[HSE06+D3(BJ)//r²SCAN+rVV10] Ag_6 cluster on the clean wurtzite ZnO(10-10) surface, unreacted with the surface (remark: the same calculation in r2SCAN+rVV10 missed its lab check): energy of the heaped or upright form less the flat-lying form = -0.04 eV
[TASK] H interstitial near the amorphous HfO2/amorphous Al2O3 interface, 1.9 Å into the amorphous Al2O3 from interface 2, bonded to 1 O at charge +1, bonded to 2 Hf at charge -1 (remark: one site in one model; a metastable level in HSE06; the H stays a proton, with its electrons on the stack's own atoms; its depth differs with its charge; the same calculation in HSE06 missed its lab check): E(0/-1) − EV, with EV of amorphous HfO2 = 1.85 eV